DFT results

Ni3N [P6322]
functional: HSE06
lowest q = 0 optical phonon frequency ν_opt (minus sign if imaginary): 145.3 cm⁻¹